Task: estimate the HSE06 result for the oxygen vacancy after NH addition in the near-interface region of an all-amorphous SiO₂-on-InGaZnO₄ stack (model #2) (3.2 Å into the a-InGaZnO₄ from interface 1) (remark: one site in one model; the passivant doesn't stay bonded at the defect; includes a wider rearrangement of the stack; this method missed its lab check).
Answer: thermodynamic charge-state transition energy (+2/0) measured from the valence band top of amorphous InGaZnO₄ 1.06 eV

Task: estimate the TASK result for interstitial-type H defect near the boundary of non-crystalline Al₂O₃ on non-crystalline InGaZnO₄ (depth of 4.5 Å in amorphous InGaZnO₄ from interface 1, 1 O neighbor(s) in charge state +1, 1 Ga neighbor(s) in charge state -1) (remark: one site in one model; one charge is only metastable; the glass itself may hold the carrier; the H stays a proton, with its electrons on the stack's own atoms; its depth differs with its charge; the same calculation in HSE06 missed its lab check).
Answer: thermodynamic charge-state transition energy (+1/0) measured from the valence band top of amorphous InGaZnO₄ 3.42 eV